* interstitial O atom close to the interface between SiO₂ and 4H-SiC(112̄0), 1.7 Å into the amorphous SiO2 from interface 1, bonded to 1 O + 1 Si at charge 0, bonded to 2 Si at charge -2, Fermi level at the VBM of 4H-SiC, against O2 molecules: HSE06 (remark: one site in one model; not checked against measurements) formation energy (charge 0) 0.75 eV
* cyclo[CCHCHCHCHCH] adsorbed on Si-terminated Mo3Si(110) precovered with 17.7 Si per nm², 1.35 nm² cell: r2SCAN+rVV10//rev-vdW-DF2 (remark: the same calculation in rev-vdW-DF2 missed its lab check on clean surfaces; the surface itself rearranges; the search may have missed a lower arrangement of the layer) formation energy (against CH4(g) and H2(g)) 6.74 eV, change in adsorption energy from the clean surface (positive if weaker) -0.29 eV
* SiH2CH3 adsorbed on Ni/Si-terminated NiSi(111) precovered with 8.6 CO per nm², 1.16 nm² cell: RPBE//rev-vdW-DF2 (remark: the same calculation in rev-vdW-DF2 missed its lab check on clean surfaces; the surface itself rearranges; the layer rearranges into a higher form than its reference, and a lower one may exist) formation energy (against CH4(g), SiH4(g) and H2(g)) 1.05 eV, change in adsorption energy from the clean surface (positive if weaker) 1.20 eV
* cyclo[C(CC)CHCHCHCH] adsorbed on the (110) face of Mo carrying an O precoverage of 10.7 per nm², A = 1.12 nm²: RPBE//rev-vdW-DF2 (remark: the same calculation in rev-vdW-DF2 missed its lab check on clean surfaces; the layer rearranges into a higher form than its reference, and a lower one may exist; the layer has a lower arrangement that the search missed) formation energy (against CH4(g) and H2(g)) 11.16 eV, change in adsorption energy from the clean surface (positive if weaker) 2.99 eV
* CH₃CH₂CHC adsorbed on RuAl(110) exposing both Al and Ru atoms: optB88-vdW//rev-vdW-DF2 (remark: the same calculation in rev-vdW-DF2 missed its lab check) formation energy (against CH4(g) and H2(g)) 2.77 eV
* an O vacancy near the interface of amorphous Al2O3 on SnO(001), 4.9 Å into the amorphous Al2O3 from interface 2, at a site bonded to 3 Al, Fermi level at the VBM of SnO, against O2 molecules: HSE06+D3(BJ) (remark: one site in one model; not checked against measurements) formation energy (charge +1) 6.86 eV, formation energy (charge 0) 6.53 eV
* Pt(CH2)(CH3)(cod) adsorbed on Pt(111), cod: 1,5-cyclooctadiene: optB88-vdW//rev-vdW-DF2 (remark: the same calculation in rev-vdW-DF2 missed its lab check; an adsorbate's ring lies on the surface, and has nearly left its metal) formation energy (against Pt(s), CH4(g) and H2(g)) 8.04 eV
* chlorine interstitial defect in a-In-Zn-O, In/Zn = 1/5, mean over sites, Fermi level at the conduction band minimum, against ½Cl₂: r2SCAN (remark: a learned potential made the glass; not checked against measurements) formation energy (charge -1) -0.75 eV
* interstitial chlorine in low-density amorphous InGaZnO₄ (4.75 g/cm³), relative to ½Cl₂ with E_F at the conduction band minimum, for a site whose q = -1 configuration is chloride, Cl bridging In at 2.60 Å and Zn at 2.71 Å: r2SCAN (remark: a learned potential made the glass; not checked against measurements; one site in one model) formation energy (charge -1) -1.58 eV
* CH₂CHC* on Al/Cu-terminated η2-CuAl(001), Miller indices in the b < c < a setting: RPBE//rev-vdW-DF2 (remark: the same calculation in rev-vdW-DF2 missed its lab check) formation energy (against CH4(g) and H2(g)) 4.63 eV
* SiH3 adsorbed on Co/Si-terminated CoSi(100) precovered with 3.4 CH2CHCH2 per nm², 1.17 nm² cell: r2SCAN+rVV10//rev-vdW-DF2 (remark: the same calculation in rev-vdW-DF2 missed its lab check on clean surfaces; the layer rearranges into a higher form than its reference, and a lower one may exist; the slab's lower magnetic state isn't used) formation energy (against SiH4(g) and H2(g)) -1.09 eV, change in adsorption energy from the clean surface (positive if weaker) 0.36 eV
* COOH adsorbed on the Rh(211) surface with 1.7 preadsorbed Cp ligands per nm², A = 1.78 nm²: RPBE//rev-vdW-DF2 (remark: the same calculation in rev-vdW-DF2 missed its lab check on clean surfaces; the search may have missed a lower arrangement of the layer) formation energy (against H2O(g), CH4(g) and H2(g)) 1.64 eV
* MoHCp2 adsorbed on Si-terminated Mo5Si3(110): rev-vdW-DF2 (remark: this method missed its lab check) formation energy (against Mo(s), CH4(g) and H2(g)) 9.91 eV
* As-vacancy defect near the Al₂O₃–In₀.₅Ga₀.₅As(001) (cation-terminated) interface, 2.0 Å into the In0.5Ga0.5As from interface 1, the upper cation-terminated (001) face of In0.5Ga0.5As against Al2O3, at a site bonded to 2 Ga + 2 In, Fermi level at the VBM of In0.5Ga0.5As, against grey As: HSE06 (remark: one site in one model; not checked against measurements) formation energy (charge +3) 1.75 eV, formation energy (charge +2) 1.97 eV
* atomic C on N-precovered Ir(111) (3.9 N/nm²), A = 1.03 nm²: rev-vdW-DF2 (remark: this method missed its lab check on clean surfaces) formation energy (against CH4(g) and H2(g)) 2.02 eV, change in adsorption energy from the clean surface (positive if weaker) 0.64 eV
* V_O+H complex in a-InGeO with In:Ge = 5:1, mean over sites, Fermi level at the conduction band minimum, against ½O₂ and ½H₂: r2SCAN (remark: a learned potential made the glass; not checked against measurements) formation energy (charge +1) 2.73 eV
* Cl on O's site in amorphous Ga-Zn oxide (Ga:Zn = 1:2), at an O site originally bonded to Ga at 1.86 Å, Ga at 1.88 Å, Zn at 1.96 Å, Fermi level at the conduction band minimum, against ½Cl2 and ½O2: HISS (remark: a learned potential made the glass; not checked against measurements; one site in one model; includes a lasting rearrangement of the glass) formation energy (charge +1) 2.93 eV, formation energy (charge -1) 2.98 eV
* CH3CH2O adsorbed on Ru(0001) precovered with 3.1 Me-amd per nm², 1.59 nm² cell, Me-amd: N,N'-dimethylacetamidinate: rev-vdW-DF2 (remark: this method missed its lab check on clean surfaces) formation energy (against CH4(g), H2O(g) and H2(g)) 1.58 eV
* Ga vacancy near the interface of SiO₂ on the polar faces of Al₀.₂₅Ga₀.₇₅N, 0.8 Å into the Al0.25Ga0.75N from interface 1, the metal face, (0001), of Al0.25Ga0.75N against SiO2, at a site bonded to 3 N + 1 O, Fermi level at the VBM of Al0.25Ga0.75N, against α-Ga: HISS (remark: one site in one model; the defect moves or rebonds away from this site; includes a wider rearrangement of the stack; not converged with the cell's size; a hybrid's energy for a metal is a doubtful reference; not checked against measurements) formation energy (charge +4) -0.64 eV, formation energy (charge +3) -0.47 eV
* Cu(CH3CH(CH2)CH3) adsorbed on Al/Cu-terminated θ-CuAl2(101): RPBE//rev-vdW-DF2 (remark: the same calculation in rev-vdW-DF2 missed its lab check; a bond is so stretched that an adsorbate may be little more than its pieces) formation energy (against Cu(s), CH4(g) and H2(g)) 3.38 eV
* Ti(N(CH3)2)3Cp adsorbed on Si-terminated C54-TiSi2(111) precovered with 8.8 Cl per nm², A = 1.82 nm²: optB88-vdW//rev-vdW-DF2 (remark: the same calculation in rev-vdW-DF2 missed its lab check on clean surfaces; may include a further rebuilding of the surface) formation energy (against Ti(N(CH3)2)3Cp(g)) -1.03 eV
* interstitial O near the orthorhombic Hf₀.₅Zr₀.₅O₂(100)/amorphous SiO₂ interface, 1.6 Å into the orthorhombic Hf0.5Zr0.5O2 from interface 2, bonded to 2 Hf + 1 O + 1 Zr at charge +2, bonded to 1 Hf + 2 Zr at charge -2, Fermi level at the VBM of orthorhombic Hf0.5Zr0.5O2, against O2 molecules: HISS (remark: one site in one model; includes a wider rearrangement of the stack; the defect moves or rebonds away from this site; not checked against measurements) formation energy (charge -1) 4.25 eV, formation energy (charge -2) 6.26 eV
* Hf(NH2)Cp2Cl adsorbed on Hf/N-terminated HfN(100): rev-vdW-DF2 (remark: this method missed its lab check) formation energy (against Hf(s), CH4(g), HCl(g), NH3(g) and H2(g)) 4.75 eV
* atomic H adsorbed on Si-terminated tetragonal WSi2(112) precovered with 9.6 Cl per nm², 1.24 nm² cell: RPBE//rev-vdW-DF2 (remark: the same calculation in rev-vdW-DF2 missed its lab check on clean surfaces; the surface itself rearranges; the layer rearranges into a lower form than its reference; the search may have missed a lower arrangement of the layer; may include a further rebuilding of the surface) formation energy (against H2(g)) 0.04 eV, change in adsorption energy from the clean surface (positive if weaker) 0.56 eV